First-principles data

When trigonal PdB (space group #147) is calculated with r2SCAN, the D_calc is 8.59 g/cm3, the energy relative to competing phases is 184 meV/atom, the cohesive energy Ec is 5.17 eV/atom and the density of states at the Fermi energy is 0.23 per eV per atom.

When LaSc2Ge3 (space group P-1) is calculated with r2SCAN, the D_calc is 5.59 g/cm3, the energy relative to competing phases is 76 meV/atom, the cohesive energy Ec is 4.78 eV/atom and the density of states at the Fermi energy is 0.50 per eV per atom.

We ran r²SCAN+U on monoclinic Cu2NiO3 (space group #12) and found that its D_calc is 6.67 g/cm3 and its energy relative to competing phases is 99 meV/atom.

We ran r2SCAN on orthorhombic ordered TiGe0.5Si1.5 (space group #59) and found that its D_calc is 4.77 g/cm3, its energy relative to competing phases is 38 meV/atom, its cohesive energy Ec is 5.04 eV/atom and its density of states at the Fermi energy is 0.22 per eV per atom.